Task: estimate the vdW-DF-C09 result for Sr2SF2 [P-3m1, No. 164].
Answer: isotropic shear modulus μ (Hill approximation) 34.68 GPa, isotropic Young's modulus in the Voigt–Reuss–Hill (VRH) scheme 88.18 GPa, elastic stiffness constant C11 102.6 GPa, elastic stiffness constant C12 39.97 GPa and elastic stiffness constant C13 45.54 GPa

Q: What does PET-OMat-S (machine-learned potential) give for GeCdSn2SbAs3 [Cm, No. 8]?
A: The isotropic shear modulus μ (Hill approximation) is 7.42 GPa, the isotropic Young's modulus in the Voigt–Reuss–Hill (VRH) scheme is 20.81 GPa, the Hill-averaged Poisson ratio is 0.402, the longitudinal sound speed in the polycrystalline material is 2.953 km/s, the shear sound speed (polycrystalline) is 1.198 km/s and the Debye temperature from elastic constants is 128.8 K.

Task: estimate the PET-MAD-S 1.6 (machine-learned potential) result for Ag2GaInO4 [P-3m1].
Answer: isotropic shear modulus μ (Hill approximation) 33.09 GPa, isotropic Young's modulus in the Voigt–Reuss–Hill (VRH) scheme 91.70 GPa, elastic stiffness constant C11 193.0 GPa, elastic stiffness constant C12 89.50 GPa, elastic stiffness constant C13 79.43 GPa and elastic stiffness constant C33 356.4 GPa

Task: estimate the SevenNet-l3i5 (machine-learned potential) result for PbGe2Si2 [R3m, No. 160].
Answer: isotropic shear modulus μ (Hill approximation) 19.67 GPa, isotropic Young's modulus in the Voigt–Reuss–Hill (VRH) scheme 52.40 GPa, elastic stiffness constant C11 80.84 GPa, elastic stiffness constant C12 37.71 GPa, elastic stiffness constant C13 36.95 GPa and elastic stiffness constant C33 82.61 GPa

Q: What does EAM (force field) give for Ti2WCu [Fm-3m, No. 225]?
A: The isotropic shear modulus μ (Hill approximation) is 51.23 GPa, the isotropic Young's modulus in the Voigt–Reuss–Hill (VRH) scheme is 138.1 GPa, the elastic stiffness constant C11 is 184.5 GPa, the elastic stiffness constant C12 is 134.9 GPa, the elastic stiffness constant C44 is 82.84 GPa and the Hill-averaged Poisson ratio is 0.348.

Task: estimate the MACE-MPA-0 (machine-learned potential) result for Cs3La3Te5S [Cm, No. 8].
Answer: isotropic shear modulus μ (Hill approximation) 13.36 GPa, isotropic Young's modulus in the Voigt–Reuss–Hill (VRH) scheme 33.84 GPa, max. Γ phonon freq. (computed cell) 178.5 1/cm, energy of mixing ΔE_mix (reference states: CsLaTe2 and CsLaS2, both in space group R3m) 8.483 meV per atom, Hill-averaged Poisson ratio 0.266 and longitudinal sound speed in the polycrystalline material 2.958 km/s

Task: estimate the PET-OMat-S (machine-learned potential) result for GaAlNP [P-4m2, No. 115].
Answer: isotropic shear modulus μ (Hill approximation) 65.80 GPa, isotropic Young's modulus in the Voigt–Reuss–Hill (VRH) scheme 164.9 GPa, elastic stiffness constant C11 226.0 GPa, elastic stiffness constant C12 28.60 GPa, elastic stiffness constant C13 83.00 GPa and elastic stiffness constant C33 159.6 GPa

Task: estimate the DFT (PBEsol) result for AlInSiS [Cc].
Answer: isotropic shear modulus μ (Hill approximation) 27.06 GPa, isotropic Young's modulus in the Voigt–Reuss–Hill (VRH) scheme 70.54 GPa, max. Γ phonon freq. (computed cell) 461.2 1/cm, energy of mixing ΔE_mix (reference states: Al2SiS and In2SiS, both in space group I-42d) -9.495 meV per atom, Hill-averaged Poisson ratio 0.303 and longitudinal sound speed in the polycrystalline material 5.235 km/s

Task: estimate the DFT (PBEsol) result for Ti2PtNiCu2Al2 [P-4m2, No. 115].
Answer: isotropic shear modulus μ (Hill approximation) 54.63 GPa, isotropic Young's modulus in the Voigt–Reuss–Hill (VRH) scheme 148.2 GPa, elastic stiffness constant C11 276.7 GPa, elastic stiffness constant C12 74.46 GPa, elastic stiffness constant C13 161.8 GPa and elastic stiffness constant C33 199.4 GPa

Q: What does PET-OMAD-S (machine-learned potential) give for Cs2Rb2BeAsP [R3m, No. 160]?
A: The isotropic shear modulus μ (Hill approximation) is 5.31 GPa, the isotropic Young's modulus in the Voigt–Reuss–Hill (VRH) scheme is 14.31 GPa, the max. Γ phonon freq. (computed cell) is 812.6 1/cm, the Hill-averaged Poisson ratio is 0.348, the longitudinal sound speed in the polycrystalline material is 2.578 km/s and the shear sound speed (polycrystalline) is 1.245 km/s.

Task: estimate the MACE-MPA-0 (machine-learned potential) result for La2GaSi [Pmc21].
Answer: isotropic shear modulus μ (Hill approximation) 32.93 GPa, isotropic Young's modulus in the Voigt–Reuss–Hill (VRH) scheme 81.29 GPa, Hill-averaged Poisson ratio 0.234, longitudinal sound speed in the polycrystalline material 4.006 km/s, shear sound speed (polycrystalline) 2.360 km/s and Debye temperature from elastic constants 261.6 K

Q: What does PET-MAD-S 1.6 (machine-learned potential) give for Ra3SrTe4 [Cmmm, No. 65]?
A: The isotropic shear modulus μ (Hill approximation) is 12.85 GPa, the isotropic Young's modulus in the Voigt–Reuss–Hill (VRH) scheme is 33.11 GPa, the Hill-averaged Poisson ratio is 0.288, the longitudinal sound speed in the polycrystalline material is 2.721 km/s, the shear sound speed (polycrystalline) is 1.484 km/s and the Debye temperature from elastic constants is 138.1 K.